Calculated properties

At the r²SCAN level, ZrTi2NiPd3As4 (Pm, monoclinic) shows a bulk modulus of 138 GPa. At the r²SCAN level, V12Co3Ni (Pmmm, orthorhombic) shows a bulk modulus of 225 GPa. At the r²SCAN level, Mn2Pt5Zn (Pbam) shows a bulk modulus of 208 GPa. At the r²SCAN level, Na5LuW4O16 (I41/a, tetragonal) shows a bulk modulus of 58 GPa. According to r²SCAN, RhPd2Pt3 (P4/mmm) has a bulk modulus of 226 GPa. At the r²SCAN level, Pt2PdGa (P4/mmm) shows a bulk modulus of 218 GPa. At the r²SCAN level, Ca3SbO6 (R-3, rhombohedral) shows a bulk modulus of 106 GPa. According to r²SCAN, Y6Mg5Au (Cmmm) has a bulk modulus of 49 GPa. At the r²SCAN+rVV10 level, C6H3Cl2OTl (P21/c, monoclinic) shows a bulk modulus of 14 GPa. At the r²SCAN level, Rh2PdGa3 (P4/mmm) shows a bulk modulus of 187 GPa. At the r²SCAN level, lanthanum yttrium oxide (P21/m, monoclinic) shows a bulk modulus of 86 GPa. At the r²SCAN+rVV10 level, CsNiCl3-type caesium cadmium bromide shows a bulk modulus of 18 GPa. At the r²SCAN level, Zr3Ni2Cu4 (P-62m) shows a bulk modulus of 150 GPa. According to r²SCAN, Ba4SrCa2 (R-3m, rhombohedral) has a bulk modulus of 11 GPa. According to r²SCAN+rVV10, Sn2GeSe3 (Immm, orthorhombic) has a bulk modulus of 58 GPa. At the r²SCAN level, LaCo3Si2 (P6/mmm, hexagonal) shows a bulk modulus of 164 GPa. According to r²SCAN, PrMn2Ge2 (I4/mmm) has a bulk modulus of 82 GPa. According to r²SCAN, ZnBeS2 (Cm, monoclinic) has a bulk modulus of 86 GPa. At the r²SCAN level, Co3PdSb12 (R-3, rhombohedral) shows a bulk modulus of 87 GPa. According to r²SCAN+rVV10, MnNbS4 (C2/m) has a bulk modulus of 37 GPa. At the r²SCAN level, Cd4Al6O12Se (I-43m, cubic) shows a bulk modulus of 108 GPa. According to r²SCAN, YAgIn2 (I4/mmm, tetragonal) has a bulk modulus of 69 GPa. At the r²SCAN level, CaYIr (C2/m, monoclinic) shows a bulk modulus of 46 GPa. According to r²SCAN, SrFe4Al8 (I4/mmm, tetragonal) has a bulk modulus of 96 GPa.